LiW3O5N (space group Cmc21), temperature: 300; r2SCAN+U; r2SCAN+U Boltzmann-transport lattice thermal conductivity κl along the highest-κ direction at room temperature 17.41 W m-1 K-1; average lattice thermal conductivity of the isotopically pure crystal at room temperature (BTE, r2SCAN+U) 11.32 W m-1 K-1; four-phonon contribution to the total scattering rate of heat-carrying phonons at room temperature (BTE, r2SCAN+U) 24.8 %; MFP above which phonons contribute half of κL at room temperature from the Boltzmann transport equation with r²SCAN+U 37.7 nm; BTE-calculated LTC along the a axis at room temperature using r2SCAN+U 15.95 W m-1 K-1; κ_lat,b (300 K, BTE, r²SCAN+U) 17.41 W m-1 K-1
double perovskite strontium copper tellurate, temperature: 300; r2SCAN+U (remark: without scattering by spins); r2SCAN+U Boltzmann-transport lattice thermal conductivity κl along the highest-κ direction at room temperature 3.05 W m-1 K-1; average lattice thermal conductivity of the isotopically pure crystal at room temperature (BTE, r2SCAN+U) 2.86 W m-1 K-1; BTE-calculated LTC along the a axis at room temperature using r2SCAN+U 3.05 W m-1 K-1; κ_lat,b (300 K, BTE, r²SCAN+U) 3.05 W m-1 K-1; c-axis lattice thermal conductivity at room temperature from the Boltzmann transport equation with r2SCAN+U 2.43 W m-1 K-1
SrPbCu4O4 (space group #2), temperature: 300; r2SCAN+U; r2SCAN+U Boltzmann-transport lattice thermal conductivity κl along the highest-κ direction at room temperature 1.22 W m-1 K-1; average lattice thermal conductivity of the isotopically pure crystal at room temperature (BTE, r2SCAN+U) 1.05 W m-1 K-1; four-phonon contribution to the total scattering rate of heat-carrying phonons at room temperature (BTE, r2SCAN+U) 23.0 %; MFP above which phonons contribute half of κL at room temperature from the Boltzmann transport equation with r²SCAN+U 5.7 nm; BTE-calculated LTC along the a axis at room temperature using r2SCAN+U 0.94 W m-1 K-1; κ_lat,b (300 K, BTE, r²SCAN+U) 1.17 W m-1 K-1
VF2 (vanadium(II) fluoride) (space group #31), temperature: 300; r2SCAN+U (remark: without scattering by spins); r2SCAN+U Boltzmann-transport lattice thermal conductivity κl along the highest-κ direction at room temperature 14.44 W m-1 K-1; average lattice thermal conductivity of the isotopically pure crystal at room temperature (BTE, r2SCAN+U) 7.71 W m-1 K-1; BTE-calculated LTC along the a axis at room temperature using r2SCAN+U 14.44 W m-1 K-1; κ_lat,b (300 K, BTE, r²SCAN+U) 3.34 W m-1 K-1; c-axis lattice thermal conductivity at room temperature from the Boltzmann transport equation with r2SCAN+U 5.33 W m-1 K-1
Mo2Si2O7 (space group #12), temperature: 300; r2SCAN+U (remark: without scattering by spins); r2SCAN+U Boltzmann-transport lattice thermal conductivity κl along the highest-κ direction at room temperature 16.98 W m-1 K-1; average lattice thermal conductivity of the isotopically pure crystal at room temperature (BTE, r2SCAN+U) 15.12 W m-1 K-1; BTE-calculated LTC along the a axis at room temperature using r2SCAN+U 16.86 W m-1 K-1; κ_lat,b (300 K, BTE, r²SCAN+U) 13.16 W m-1 K-1; c-axis lattice thermal conductivity at room temperature from the Boltzmann transport equation with r2SCAN+U 14.75 W m-1 K-1
Ca4VO5 (space group #87), temperature: 300; r2SCAN+U (remark: without scattering by spins); r2SCAN+U Boltzmann-transport lattice thermal conductivity κl along the highest-κ direction at room temperature 17.46 W m-1 K-1; average lattice thermal conductivity of the isotopically pure crystal at room temperature (BTE, r2SCAN+U) 17.33 W m-1 K-1; BTE-calculated LTC along the a axis at room temperature using r2SCAN+U 16.95 W m-1 K-1; κ_lat,b (300 K, BTE, r²SCAN+U) 16.95 W m-1 K-1; c-axis lattice thermal conductivity at room temperature from the Boltzmann transport equation with r2SCAN+U 17.46 W m-1 K-1
LiCuCl4 (space group #14); r2SCAN+U+rVV10; r2SCAN+U Boltzmann-transport lattice thermal conductivity κl along the highest-κ direction at room temperature 1.93 W m-1 K-1
CuBe2AlO4 (space group #164), temperature: 300, grain: 20; r2SCAN+U; r2SCAN+U Boltzmann-transport lattice thermal conductivity κl along the highest-κ direction at room temperature 100.71 W m-1 K-1; average lattice thermal conductivity of the isotopically pure crystal at room temperature (BTE, r2SCAN+U) 87.55 W m-1 K-1; four-phonon contribution to the total scattering rate of heat-carrying phonons at room temperature (BTE, r2SCAN+U) 6.4 %; MFP above which phonons contribute half of κL at room temperature from the Boltzmann transport equation with r²SCAN+U 52.6 nm; BTE-calculated LTC along the a axis at room temperature using r2SCAN+U 100.71 W m-1 K-1; κ_lat,b (300 K, BTE, r²SCAN+U) 100.71 W m-1 K-1
CaAgNiReO6 (space group #4), temperature: 300; r2SCAN+U (remark: without scattering by spins); r2SCAN+U Boltzmann-transport lattice thermal conductivity κl along the highest-κ direction at room temperature 3.08 W m-1 K-1; average lattice thermal conductivity of the isotopically pure crystal at room temperature (BTE, r2SCAN+U) 2.89 W m-1 K-1; BTE-calculated LTC along the a axis at room temperature using r2SCAN+U 3.08 W m-1 K-1; κ_lat,b (300 K, BTE, r²SCAN+U) 2.91 W m-1 K-1; c-axis lattice thermal conductivity at room temperature from the Boltzmann transport equation with r2SCAN+U 2.66 W m-1 K-1
CsNaV2Si4O12 (space group #12), temperature: 300; r2SCAN+U (remark: without scattering by spins); r2SCAN+U Boltzmann-transport lattice thermal conductivity κl along the highest-κ direction at room temperature 17.45 W m-1 K-1; average lattice thermal conductivity of the isotopically pure crystal at room temperature (BTE, r2SCAN+U) 11.70 W m-1 K-1; BTE-calculated LTC along the a axis at room temperature using r2SCAN+U 17.45 W m-1 K-1; κ_lat,b (300 K, BTE, r²SCAN+U) 16.03 W m-1 K-1; c-axis lattice thermal conductivity at room temperature from the Boltzmann transport equation with r2SCAN+U 2.00 W m-1 K-1
CuRhO2 (space group P63/mmc), temperature: 300; r2SCAN+U; r2SCAN+U Boltzmann-transport lattice thermal conductivity κl along the highest-κ direction at room temperature 78.65 W m-1 K-1; average lattice thermal conductivity of the isotopically pure crystal at room temperature (BTE, r2SCAN+U) 80.60 W m-1 K-1; four-phonon contribution to the total scattering rate of heat-carrying phonons at room temperature (BTE, r2SCAN+U) 15.6 %; MFP above which phonons contribute half of κL at room temperature from the Boltzmann transport equation with r²SCAN+U 97.8 nm; BTE-calculated LTC along the a axis at room temperature using r2SCAN+U 78.27 W m-1 K-1; κ_lat,b (300 K, BTE, r²SCAN+U) 78.27 W m-1 K-1
MgNiO2 (space group P4/mmm), temperature: 300; r2SCAN+U (remark: without scattering by spins); r2SCAN+U Boltzmann-transport lattice thermal conductivity κl along the highest-κ direction at room temperature 46.89 W m-1 K-1; average lattice thermal conductivity of the isotopically pure crystal at room temperature (BTE, r2SCAN+U) 48.21 W m-1 K-1; BTE-calculated LTC along the a axis at room temperature using r2SCAN+U 46.89 W m-1 K-1; κ_lat,b (300 K, BTE, r²SCAN+U) 46.89 W m-1 K-1; c-axis lattice thermal conductivity at room temperature from the Boltzmann transport equation with r2SCAN+U 42.98 W m-1 K-1
GdCuO2 (space group R-3m), temperature: 300, grain: 50; r2SCAN+U (remark: without scattering by spins); r2SCAN+U Boltzmann-transport lattice thermal conductivity κl along the highest-κ direction at room temperature 20.17 W m-1 K-1; average lattice thermal conductivity of the isotopically pure crystal at room temperature (BTE, r2SCAN+U) 19.54 W m-1 K-1; BTE-calculated LTC along the a axis at room temperature using r2SCAN+U 18.67 W m-1 K-1; κ_lat,b (300 K, BTE, r²SCAN+U) 18.67 W m-1 K-1; c-axis lattice thermal conductivity at room temperature from the Boltzmann transport equation with r2SCAN+U 20.17 W m-1 K-1
Fe2Cr2As2O9 (space group #55), temperature: 300; r2SCAN+U (remark: without scattering by spins); r2SCAN+U Boltzmann-transport lattice thermal conductivity κl along the highest-κ direction at room temperature 12.34 W m-1 K-1; average lattice thermal conductivity of the isotopically pure crystal at room temperature (BTE, r2SCAN+U) 10.13 W m-1 K-1; BTE-calculated LTC along the a axis at room temperature using r2SCAN+U 7.08 W m-1 K-1; κ_lat,b (300 K, BTE, r²SCAN+U) 10.72 W m-1 K-1; c-axis lattice thermal conductivity at room temperature from the Boltzmann transport equation with r2SCAN+U 12.34 W m-1 K-1
Cu13Mg3Co4Pt3Rh3O26 (space group R3), temperature: 300, grain: 50; r2SCAN+U; r2SCAN+U Boltzmann-transport lattice thermal conductivity κl along the highest-κ direction at room temperature 31.13 W m-1 K-1; average lattice thermal conductivity of the isotopically pure crystal at room temperature (BTE, r2SCAN+U) 26.68 W m-1 K-1; four-phonon contribution to the total scattering rate of heat-carrying phonons at room temperature (BTE, r2SCAN+U) 14.4 %; MFP above which phonons contribute half of κL at room temperature from the Boltzmann transport equation with r²SCAN+U 358.6 nm; BTE-calculated LTC along the a axis at room temperature using r2SCAN+U 23.95 W m-1 K-1; κ_lat,b (300 K, BTE, r²SCAN+U) 23.95 W m-1 K-1
2H-barium nickelate (space group #194), temperature: 300; r2SCAN+U+rVV10; r2SCAN+U Boltzmann-transport lattice thermal conductivity κl along the highest-κ direction at room temperature 44.13 W m-1 K-1; average lattice thermal conductivity of the isotopically pure crystal at room temperature (BTE, r2SCAN+U) 17.95 W m-1 K-1; four-phonon contribution to the total scattering rate of heat-carrying phonons at room temperature (BTE, r2SCAN+U) 15.3 %; MFP above which phonons contribute half of κL at room temperature from the Boltzmann transport equation with r²SCAN+U 21.4 nm; BTE-calculated LTC along the a axis at room temperature using r2SCAN+U 3.29 W m-1 K-1; κ_lat,b (300 K, BTE, r²SCAN+U) 3.29 W m-1 K-1
BaCu2O4 (space group Fmmm), temperature: 300; r2SCAN+U; r2SCAN+U Boltzmann-transport lattice thermal conductivity κl along the highest-κ direction at room temperature 30.88 W m-1 K-1; average lattice thermal conductivity of the isotopically pure crystal at room temperature (BTE, r2SCAN+U) 13.93 W m-1 K-1; four-phonon contribution to the total scattering rate of heat-carrying phonons at room temperature (BTE, r2SCAN+U) 10.8 %; MFP above which phonons contribute half of κL at room temperature from the Boltzmann transport equation with r²SCAN+U 17.9 nm; BTE-calculated LTC along the a axis at room temperature using r2SCAN+U 30.88 W m-1 K-1; κ_lat,b (300 K, BTE, r²SCAN+U) 4.08 W m-1 K-1
W4SiO12 (space group #15), temperature: 300; r2SCAN+U (remark: without scattering by spins); r2SCAN+U Boltzmann-transport lattice thermal conductivity κl along the highest-κ direction at room temperature 0.99 W m-1 K-1; average lattice thermal conductivity of the isotopically pure crystal at room temperature (BTE, r2SCAN+U) 0.93 W m-1 K-1; BTE-calculated LTC along the a axis at room temperature using r2SCAN+U 0.98 W m-1 K-1; κ_lat,b (300 K, BTE, r²SCAN+U) 0.90 W m-1 K-1; c-axis lattice thermal conductivity at room temperature from the Boltzmann transport equation with r2SCAN+U 0.89 W m-1 K-1
NiPd(BO3)2 (space group R-3), temperature: 300; r2SCAN+U (remark: without scattering by spins); r2SCAN+U Boltzmann-transport lattice thermal conductivity κl along the highest-κ direction at room temperature 33.64 W m-1 K-1; average lattice thermal conductivity of the isotopically pure crystal at room temperature (BTE, r2SCAN+U) 30.63 W m-1 K-1; BTE-calculated LTC along the a axis at room temperature using r2SCAN+U 33.64 W m-1 K-1; κ_lat,b (300 K, BTE, r²SCAN+U) 33.64 W m-1 K-1; c-axis lattice thermal conductivity at room temperature from the Boltzmann transport equation with r2SCAN+U 21.69 W m-1 K-1
CuPd3O4 (space group #53), temperature: 300; r2SCAN+U (remark: without scattering by spins); r2SCAN+U Boltzmann-transport lattice thermal conductivity κl along the highest-κ direction at room temperature 59.36 W m-1 K-1; average lattice thermal conductivity of the isotopically pure crystal at room temperature (BTE, r2SCAN+U) 61.63 W m-1 K-1; BTE-calculated LTC along the a axis at room temperature using r2SCAN+U 59.36 W m-1 K-1; κ_lat,b (300 K, BTE, r²SCAN+U) 51.18 W m-1 K-1; c-axis lattice thermal conductivity at room temperature from the Boltzmann transport equation with r2SCAN+U 58.91 W m-1 K-1
NiMn(BO3)2 (space group #148), temperature: 300; r2SCAN+U (remark: without scattering by spins); r2SCAN+U Boltzmann-transport lattice thermal conductivity κl along the highest-κ direction at room temperature 26.49 W m-1 K-1; average lattice thermal conductivity of the isotopically pure crystal at room temperature (BTE, r2SCAN+U) 24.48 W m-1 K-1; BTE-calculated LTC along the a axis at room temperature using r2SCAN+U 26.49 W m-1 K-1; κ_lat,b (300 K, BTE, r²SCAN+U) 26.49 W m-1 K-1; c-axis lattice thermal conductivity at room temperature from the Boltzmann transport equation with r2SCAN+U 18.77 W m-1 K-1
Ni2FeF6 (space group #136), temperature: 300; r2SCAN+U (remark: without scattering by spins); r2SCAN+U Boltzmann-transport lattice thermal conductivity κl along the highest-κ direction at room temperature 14.00 W m-1 K-1; average lattice thermal conductivity of the isotopically pure crystal at room temperature (BTE, r2SCAN+U) 11.52 W m-1 K-1; BTE-calculated LTC along the a axis at room temperature using r2SCAN+U 10.11 W m-1 K-1; κ_lat,b (300 K, BTE, r²SCAN+U) 10.11 W m-1 K-1; c-axis lattice thermal conductivity at room temperature from the Boltzmann transport equation with r2SCAN+U 14.00 W m-1 K-1
BaCo2Mn2O8 (space group C2/m), temperature: 300; r2SCAN+U (remark: without scattering by spins); r2SCAN+U Boltzmann-transport lattice thermal conductivity κl along the highest-κ direction at room temperature 43.07 W m-1 K-1; average lattice thermal conductivity of the isotopically pure crystal at room temperature (BTE, r2SCAN+U) 28.24 W m-1 K-1; BTE-calculated LTC along the a axis at room temperature using r2SCAN+U 37.40 W m-1 K-1; κ_lat,b (300 K, BTE, r²SCAN+U) 43.07 W m-1 K-1; c-axis lattice thermal conductivity at room temperature from the Boltzmann transport equation with r2SCAN+U 4.10 W m-1 K-1
Ba3Ni2O6 (space group R-3c), temperature: 300; r2SCAN+U (remark: without scattering by spins); r2SCAN+U Boltzmann-transport lattice thermal conductivity κl along the highest-κ direction at room temperature 3.30 W m-1 K-1; average lattice thermal conductivity of the isotopically pure crystal at room temperature (BTE, r2SCAN+U) 3.19 W m-1 K-1; BTE-calculated LTC along the a axis at room temperature using r2SCAN+U 3.11 W m-1 K-1; κ_lat,b (300 K, BTE, r²SCAN+U) 3.11 W m-1 K-1; c-axis lattice thermal conductivity at room temperature from the Boltzmann transport equation with r2SCAN+U 3.30 W m-1 K-1